Computed values

Task: estimate the RPBE result for solute Cl at the Σ9 (111)/(-1-15) asymmetric grain boundary ([1-10] tilt axis) in fcc copper (1 solute atom per 1.00 nm²) (remark: only its sign in r2SCAN was checked against measurements).
Answer: Rice-Wang change in the work of separation per solute atom (negative if embrittling) (solute at its most stable site on either fracture surface) -3.13 eV